DFT results

gaseous MoF5(OH)⁻, doublet, anion of: pentafluoro(hydroxo)molybdenum by ωB97X-D3(BJ) → maximum Hirshfeld N$_{α}$ − N$_{β}$ on one F atom 0.06, spin population (Hirshfeld) of the hydroxido ligand 0.04
gaseous GeF3Cl⁻, doublet, anion of: chlorotrifluorogermane by ωB97X-D3(BJ) → maximum Hirshfeld N$_{α}$ − N$_{β}$ on one F atom 0.13, Hirshfeld spin population ρ$_{spin}$(Cl) 0.27
gaseous NbF4(NCO)⁻, doublet, anion of: tetrafluoro(isocyanato)niobium by ωB97X-D3(BJ) → maximum Hirshfeld N$_{α}$ − N$_{β}$ on one F atom 0.05, Hirshfeld spin population on the isocyanato ligand 0.07
gaseous ZrF4(thf)⁻, doublet, anion of: tetrafluoro(tetrahydrofuran)zirconium by ωB97X-D3(BJ) (remark: the ion is at best metastable) → maximum Hirshfeld N$_{α}$ − N$_{β}$ on one F atom 0.04, Hirshfeld spin population on the tetrahydrofuran ligand 0.04
gaseous WF5(NH2)⁺, doublet, cation of: amidopentafluorotungsten by ωB97X-D3(BJ) → maximum Hirshfeld N$_{α}$ − N$_{β}$ on one F atom 0.02, Hirshfeld ρ$_{spin}$(NH2) 0.94